First-principles data

YScBN3 in No. 107 / DFT-PBEsol / formation energy from the elements -0.82 eV atom⁻¹
V2Se5 in No. 139 / PET-OMat-S (machine-learned potential) / formation energy from the elements -0.19 eV atom⁻¹
T′-phase La2CuO4 / MACE-MPA-0 (machine-learned potential) / formation energy from the elements -2.80 eV atom⁻¹
Zr2MoRu3Si3 in No. 38 / DFT-PBE (remark: doubtful: it includes the strain energy of another functional's geometry) / formation energy from the elements -0.74 eV atom⁻¹
MoReS4, sheet / DFT-PBEsol / formation energy from the elements -0.67 eV atom⁻¹
ZrRuSi2 in Pmc21 / DFT-r2SCAN (remark: doubtful: it includes the strain energy of another functional's geometry) / formation energy from the elements -0.55 eV atom⁻¹
K4ZnP2 in C2221 / DFT-r2SCAN / formation energy from the elements -0.51 eV atom⁻¹
ScIn3O6 in No. 155, R32 ordered phase, 38% dissimilar pairs / TPSS (remark: doubtful: it includes the strain energy of another functional's geometry) / formation energy from the elements -2.10 eV atom⁻¹
CdAl3 in No. 187 / PET-MAD-S 1.6 (machine-learned potential) / formation energy from the elements 0.10 eV atom⁻¹
ThAl2C in No. 166 / vdW-DF-cx (remark: doubtful: it includes the strain energy of another functional's geometry) / formation energy from the elements 0.15 eV atom⁻¹
YAlO3 in P3m1 / SevenNet-0+D3(BJ) (machine-learned potential) / formation energy from the elements -3.10 eV atom⁻¹ [experiment: YAlO3 (perovskite, Pnma): formation enthalpy = -1813.4 kJ/mol (298 K)]
InAlN2 in No. 166 / DFT-PBEsol / formation energy from the elements -0.46 eV atom⁻¹
AuGaTe2 in P-6m2 / DFT (LDA) / formation energy from the elements 0.25 eV atom⁻¹
wurtzite ZnS, input structure: wurtzite (B4) / DFT-PBE / formation energy from the elements -0.80 eV atom⁻¹ [experiment: ZnS (zinc blende, F-43m): formation enthalpy = -49.2 kcal/mol (298 K)]
HgZn3S2Te2 in No. 156 / PBEsol+D3(BJ) (remark: doubtful: it includes the strain energy of another functional's geometry) / formation energy from the elements -0.33 eV atom⁻¹
In5AlN6 in No. 156 / PBE+D3(BJ) (remark: doubtful: it includes the strain energy of another functional's geometry) / formation energy from the elements -0.15 eV atom⁻¹
WTi3O8 in No. 21 / DFT-PBEsol / formation energy from the elements -2.81 eV atom⁻¹
BaSrZr2O6 in No. 38 / r²SCAN+rVV10 (remark: doubtful: it includes the strain energy of another functional's geometry) / formation energy from the elements -3.69 eV atom⁻¹
Pt3GeO4 in No. 8 / rev-vdW-DF2 / formation energy from the elements -0.25 eV atom⁻¹
Mg4As2O9 in P-3c1, P-3c1 order with 50% unlike pairs / optB86b-vdW (remark: doubtful: it includes the strain energy of another functional's geometry) / formation energy from the elements -2.29 eV atom⁻¹
GaAl4As5 in No. 160 / DFT-PBEsol / formation energy from the elements -0.41 eV atom⁻¹
Pb3ZrTi2O9 in No. 99 / MS2 (remark: doubtful: it includes the strain energy of another functional's geometry) / formation energy from the elements -2.38 eV atom⁻¹
Ag2In2Sn in No. 8 / DFT-PBE / formation energy from the elements 0.05 eV atom⁻¹
Au4GeSiSb4 in No. 38 / DFT-r2SCAN (remark: doubtful: it includes the strain energy of another functional's geometry) / formation energy from the elements 0.20 eV atom⁻¹
BaCaBi2Sb2 in No. 8 / PET-OMAD-S (machine-learned potential) / formation energy from the elements -0.54 eV atom⁻¹
HfCrN2 in No. 187 / RPBE / formation energy from the elements -0.65 eV atom⁻¹
AuAsO2 in R-3m / DFT (LDA) / formation energy from the elements -0.63 eV atom⁻¹
ZnSeCl in P21/m / PBE+D3(BJ) / formation energy from the elements -0.70 eV atom⁻¹
PtPdSe4 in P21/c / rev-vdW-DF2 / formation energy from the elements -0.24 eV atom⁻¹
PbHfO3 in No. 87 / DFT-PBE (remark: doubtful: it includes the strain energy of another functional's geometry) / formation energy from the elements -2.48 eV atom⁻¹
Cd3Bi2S2Cl8 in No. 12 / PET-OMAD-S+D3(BJ) (machine-learned potential) / formation energy from the elements -0.97 eV atom⁻¹
Bi2Sb2SeTe5 in No. 160 / r²SCAN+D3(BJ) (remark: doubtful: it includes the strain energy of another functional's geometry) / formation energy from the elements -0.22 eV atom⁻¹